Simulation summary

Q: What does DFT-r2SCAN give for cubic Ba2AlPaO6 (No. 225)?
A: The electron density-of-states effective mass is 42 m₀, the effective density of states in the conduction band at room temperature is 6.9e+21 per cm³, the CB1–CB2 separation is 0.67 eV, the effective mass of a hole (m*h) is 4.0 m₀, the valence band DOS mass is 16 m₀ and the effective density of states at the valence band edge at room temperature is 1.6e+21 per cm³.

Q: What does r2SCAN+rVV10 give for Rb2MgPu2S6 (C2/m)?
A: The electron density-of-states effective mass is 15 m₀, the effective density of states in the conduction band at room temperature is 1.4e+21 per cm³, the energy of the next same-spin conduction band above the lowest conduction band is 0.00 eV, the separation between Ec↑ and Ec↓ is 1.24 eV, the effective mass of a hole (m*h) is 3.3 m₀ and the valence band DOS mass is 2.4 m₀.

Q: What does r2SCAN+rVV10 give for C12H12N2O4 (Cc)?
A: The electron density-of-states effective mass is 17 m₀, the effective density of states in the conduction band at room temperature is 1.7e+21 per cm³, the CB1–CB2 separation is 0.00 eV, the effective mass of a hole (m*h) is 15 m₀, the valence band DOS mass is 8.8 m₀ and the effective density of states at the valence band edge at room temperature is 6.6e+20 per cm³.

Q: What does r2SCAN+rVV10 give for ZnTe (P-3m1)?
A: The electron density-of-states effective mass is 0.39 m₀, the effective density of states in the conduction band at room temperature is 6.1e+18 per cm³, the CB1–CB2 separation is 1.13 eV, the effective mass of a hole (m*h) is 0.79 m₀, the valence band DOS mass is 1.4 m₀ and the effective density of states at the valence band edge at room temperature is 4e+19 per cm³.
In the lab, ZnTe (zincblende, F-43m) shows a hole mass of 0.6 m_e.

Q: What does DFT-r2SCAN give for trigonal Hg3SnS2F6 (No. 164)?
A: The electron density-of-states effective mass is 0.69 m₀, the effective density of states in the conduction band at room temperature is 1.4e+19 per cm³, the CB1–CB2 separation is 1.75 eV, the effective mass of a hole (m*h) is 4.6 m₀, the valence band DOS mass is 9.1 m₀ and the effective density of states at the valence band edge at room temperature is 6.9e+20 per cm³.

Q: What does r2SCAN+U+rVV10 give for Cs3Na3MnCl8 (R-3m)?
A: The electron density-of-states effective mass is 0.30 m₀, the effective density of states in the conduction band at room temperature is 4.2e+18 per cm³, the energy of the next same-spin conduction band above the lowest conduction band is 0.43 eV, the separation between Ec↑ and Ec↓ is 0.21 eV, the effective mass of a hole (m*h) is 13 m₀ and the valence band DOS mass is 13 m₀.

Q: What does DFT-r2SCAN give for tetragonal BaYF5 (No. 123)?
A: The electron density-of-states effective mass is 0.72 m₀, the effective density of states in the conduction band at room temperature is 1.5e+19 per cm³, the CB1–CB2 separation is 0.10 eV, the effective mass of a hole (m*h) is 5.1 m₀, the valence band DOS mass is 8.1 m₀ and the effective density of states at the valence band edge at room temperature is 5.8e+20 per cm³.

Q: What does r2SCAN+U+rVV10 give for monoclinic Tl2MnPdBr6 (No. 12)?
A: The electron density-of-states effective mass is 4.6 m₀, the effective density of states in the conduction band at room temperature is 2.5e+20 per cm³, the energy of the next same-spin conduction band above the lowest conduction band is 0.04 eV, the effective mass of a hole (m*h) is 5.5 m₀, the valence band DOS mass is 8.2 m₀ and the effective density of states at the valence band edge at room temperature is 5.9e+20 per cm³.

Task: estimate the DFT-r2SCAN result for monoclinic LaEu2TaO6 (No. 12).
Answer: electron density-of-states effective mass 0.47 m₀, effective density of states in the conduction band at room temperature 8.1e+18 per cm³, energy of the next same-spin conduction band above the lowest conduction band 0.41 eV, separation between Ec↑ and Ec↓ 0.24 eV, valence band DOS mass 29 m₀ and effective density of states at the valence band edge at room temperature 3.9e+21 per cm³

Task: estimate the DFT-r2SCAN result for cubic Fr2KScF6 (No. 225).
Answer: electron density-of-states effective mass 0.42 m₀, effective density of states in the conduction band at room temperature 6.7e+18 per cm³, CB1–CB2 separation 0.25 eV, effective mass of a hole (m*h) 17 m₀, valence band DOS mass 41 m₀ and effective density of states at the valence band edge at room temperature 6.5e+21 per cm³

Task: estimate the r2SCAN+U result for monoclinic LiFe2P3O10 (No. 11).
Answer: electron density-of-states effective mass 13 m₀, effective density of states in the conduction band at room temperature 1.1e+21 per cm³, energy of the next same-spin conduction band above the lowest conduction band 0.06 eV, valence band DOS mass 18 m₀, effective density of states at the valence band edge at room temperature 2e+21 per cm³ and energy separation to the next valence band of the same spin 0.14 eV

Task: estimate the r2SCAN+rVV10 result for monoclinic AgBiSnS3 (No. 11).
Answer: electron density-of-states effective mass 1.2 m₀, effective density of states in the conduction band at room temperature 3.4e+19 per cm³, CB1–CB2 separation 0.13 eV, effective mass of a hole (m*h) 0.56 m₀, valence band DOS mass 1.2 m₀ and effective density of states at the valence band edge at room temperature 3.2e+19 per cm³